{"formula": "CdMnInCl5", "sg": "C2/c", "xc": "hybrid DFT (HSE06)", "calculated minimum direct band gap [eV]": 3.85}